Calculated properties

formula  symmetry  functional  EFG tensor eigenvalue V_zz for Ag [×10²¹ V/m²]  η_Q(Ag)
intermetallic Cu4Ag2Au5  C2/m, monoclinic  DFT (r2SCAN)  -2.18  0.38